Simulation summary

A Ga atom (bonded to 4 O; 3.06 Å from the defect) at an O vacancy (charge 0; the missing O was bonded to 2 In and 1 Ga; nearest metals In at 1.7 Å, In at 2.1 Å, Ga at 2.4 Å, Ga at 3.1 Å and Ga at 3.4 Å) in a-InGaZnO4 cooled at a rate of 270 × 10¹² K/s was studied in LAK on r2SCAN geometries (remark: such values missed their lab check; a learned potential made the glass; the structure isn't a minimum in HSE06), where its ⁷¹Ga quadrupole coupling constant (C_Q) equals 15.9 MHz.